Within r²SCAN+rVV10, TaO2(100) on a SrCl2(111) substrate is found to have a shortest interatomic distance across the interface of 2.42 Å and an interface dipole barrier of 0.913 eV.